DFT (r2SCAN) gives tetragonal Ba1 Cu2 Ho1 O5 (space group P4/mmm) a volumetric mass density of 7.65 g/cm³, a signed distance to the hull of all other phases (positive above) of 22 meV per atom and a total density of states (TDOS) at E_F of 0.04 per eV per atom.